First-principles data

Rh (fcc) sigma-9 (221)[1-10] symmetric tilt boundary containing Co, one solute atom per 0.87 nm² | RPBE (remark: the same calculation in r2SCAN missed its lab check) | energy change on moving the solute from a substitutional site in bulk Rh to the most stable segregation site -0.11 eV